DFT results

formula, space group, system, theory, remark, result
GaN, P63mc, "recoiling N atom, wurtzite structure, bonded to 4 Ga, 192-atom cell at 0 K, kicked about 3° off [10-10], 59° from pointing at a bonded neighbour, on a line that passes 0.5 Å from the Ga atom 3.7 Å ahead, one trajectory after a recoil of 20.6 eV", r2SCAN molecular dynamics, -, excess potential energy over the defect-free crystal at t = 26.18 fs 12.41 eV; excess potential energy over the defect-free crystal at t = 38.98 fs 15.34 eV; excess potential energy over the defect-free crystal at t = 59.05 fs 15.24 eV; excess potential energy over the defect-free crystal at t = 87.85 fs 16.31 eV; excess potential energy over the defect-free crystal at t = 130.68 fs 14.66 eV; excess potential energy over the defect-free crystal at t = 195.51 fs 14.98 eV
MoS2, -, "recoiling Mo atom, 2H polytype, bonded to 6 S, 150-atom cell at 0 K, at r2SCAN+rVV10's lattice, kicked about 3° off [0001], 48° from pointing at a bonded neighbour, on a line that passes 0.2 Å from the S atom 4.7 Å ahead, one trajectory after a recoil of 15.7 eV", r2SCAN molecular dynamics, -, excess potential energy over the defect-free crystal at t = 70.31 fs 10.16 eV; excess potential energy over the defect-free crystal at t = 101.7 fs 10.66 eV; excess potential energy over the defect-free crystal at t = 152.68 fs 12.18 eV; excess potential energy over the defect-free crystal at t = 226.99 fs 11.55 eV; excess potential energy over the defect-free crystal at t = 343.77 fs 10.22 eV
InGaAs2, -, "Ga PKA, CuAu-ordered zinc blende structure, bonded to 4 As, 144-atom cell at 0 K, kicked along [0.32 -1 -0.62], 23° from pointing at a bonded neighbour, on a line that passes 1.0 Å from the As atom 2.3 Å ahead, one trajectory after a recoil of 24.8 eV", PBEsol on r2SCAN geometries, not checked against measurements, "highest potential energy of any trajectory frame, referenced to the ideal crystal 17.44 eV"
GaSb (gallium antimonide), F-43m, "Sb PKA, bonded to 4 Ga, 144-atom cell at 0 K, kicked about 3° off [100], 52° from pointing at a bonded neighbour, on a line that passes 2.0 Å from the Ga atom 4.7 Å ahead, one trajectory after a recoil of 13.1 eV", r2SCAN molecular dynamics, -, excess potential energy over the defect-free crystal at t = 7.68 fs 0.55 eV; excess potential energy over the defect-free crystal at t = 10.2 fs 0.94 eV; excess potential energy over the defect-free crystal at t = 15.39 fs 1.91 eV; excess potential energy over the defect-free crystal at t = 23.66 fs 3.41 eV; excess potential energy over the defect-free crystal at t = 35.94 fs 4.58 eV; excess potential energy over the defect-free crystal at t = 53.35 fs 5.54 eV
SiC (silicon carbide), P6_3mc, "C PKA, 4H polytype, on one of the polytype's inequivalent sites, bonded to 4 Si, 192-atom cell at 0 K, kicked along [0.01 0.04 -0.05 1], 69° from pointing at a bonded neighbour, on a line that passes 0.1 Å from the Si atom 3.1 Å ahead, one trajectory after a recoil of 67.5 eV", r2SCAN molecular dynamics, -, excess potential energy over the defect-free crystal at t = 24.01 fs 37.67 eV; excess potential energy over the defect-free crystal at t = 35.81 fs 35.95 eV; excess potential energy over the defect-free crystal at t = 53.39 fs 51.29 eV; excess potential energy over the defect-free crystal at t = 80.73 fs 47.75 eV; excess potential energy over the defect-free crystal at t = 121 fs 32.89 eV; excess potential energy over the defect-free crystal at t = 181.81 fs 29.47 eV
Sb2Te3 (antimony(III) telluride), -, "Sb PKA, tetradymite structure, bonded to 6 Te, 140-atom cell at 0 K, at r2SCAN+rVV10's lattice, kicked about 3° off [11-20], 43° from pointing at a bonded neighbour, on a line that passes 0.2 Å from the Sb atom 4.3 Å ahead, one trajectory after a recoil of 7.57 eV", HSE06 on r2SCAN geometries, not checked against measurements, "highest potential energy of any trajectory frame, referenced to the ideal crystal 5.78 eV"
GaP (gallium(III) phosphide), F-43m, "P PKA, bonded to 4 Ga, 144-atom cell at 0 K, kicked about 3° off [100], 52° from pointing at a bonded neighbour, on a line that passes 1.8 Å from the Ga atom 4.2 Å ahead, one trajectory after a recoil of 13.1 eV", r2SCAN molecular dynamics, -, excess potential energy over the defect-free crystal at t = 433.37 fs 10.00 eV; excess potential energy over the defect-free crystal at t = 652.5 fs 9.32 eV
AlN (aluminum nitride), P6_3mc, "Al PKA, wurtzite structure, bonded to 4 N, 192-atom cell at 0 K, kicked about 3° off [000-1], 69° from pointing at a bonded neighbour, on a line that passes 0.2 Å from the N atom 3.1 Å ahead, one trajectory after a recoil of 106 eV", r2SCAN, not checked against measurements, "highest potential energy of any trajectory frame, referenced to the ideal crystal 72.11 eV"
AlAs (aluminum arsenide), F-43m, "As PKA, bonded to 4 Al, 144-atom cell at 0 K, kicked about 3° off [111], 68° from pointing at a bonded neighbour, on a line that passes 2.1 Å from the Al atom 4.2 Å ahead, one trajectory after a recoil of 14.3 eV", r2SCAN molecular dynamics, -, excess potential energy over the defect-free crystal at t = 60.31 fs 9.74 eV; excess potential energy over the defect-free crystal at t = 91.44 fs 10.61 eV; excess potential energy over the defect-free crystal at t = 135.26 fs 11.59 eV; excess potential energy over the defect-free crystal at t = 203.44 fs 10.78 eV; excess potential energy over the defect-free crystal at t = 300.83 fs 11.10 eV; excess potential energy over the defect-free crystal at t = 451.79 fs 9.68 eV
Si2N2O, -, "recoiling N atom, sinoite structure, axes c < b < a, bonded to 3 Si, 200-atom cell at 0 K, kicked along [0.24 -0.08 -1], 35° from pointing at a bonded neighbour, on a line that passes 1.0 Å from the Si atom 1.4 Å ahead, one trajectory after a recoil of 20.6 eV", r2SCAN molecular dynamics, -, excess potential energy over the defect-free crystal at t = 292.48 fs 12.19 eV
WS2, -, "recoiling W atom, 2H polytype, bonded to 6 S, 150-atom cell at 0 K, at r2SCAN+rVV10's lattice, kicked along [0.69 0.31 -1 -0.51], 31° from pointing at a bonded neighbour, on a line that passes 1.2 Å from the S atom 2.1 Å ahead, one trajectory after a recoil of 17.2 eV", r2SCAN molecular dynamics, -, excess potential energy over the defect-free crystal at t = 96.65 fs 12.47 eV; excess potential energy over the defect-free crystal at t = 141.95 fs 13.91 eV; excess potential energy over the defect-free crystal at t = 210.62 fs 13.85 eV; excess potential energy over the defect-free crystal at t = 312.8 fs 12.91 eV; excess potential energy over the defect-free crystal at t = 469.61 fs 12.30 eV; excess potential energy over the defect-free crystal at t = 707.58 fs 12.07 eV
WSe2 (tungsten diselenide), -, "Se PKA, 2H polytype, bonded to 3 W, 150-atom cell at 0 K, at r2SCAN+rVV10's lattice, kicked about 3° off the line of one of its bonds, towards that neighbour, 3° from pointing at a bonded neighbour, 46° from the c axis, on a line that passes 0.1 Å from the W atom 2.5 Å ahead, one trajectory after a recoil of 35.7 eV", HSE06 on r2SCAN geometries, not checked against measurements, "highest potential energy of any trajectory frame, referenced to the ideal crystal 28.43 eV"
AlF3 (aluminium fluoride), -, "Al PKA, α-AlF3 structure, bonded to 6 F, 176-atom cell at 0 K, kicked about 3° off [11-20], 38° from pointing at a bonded neighbour, on a line that passes 0.2 Å from the Al atom 4.8 Å ahead, one trajectory after a recoil of 61.6 eV", HSE06 on r2SCAN geometries, not checked against measurements, "highest potential energy of any trajectory frame, referenced to the ideal crystal 41.72 eV"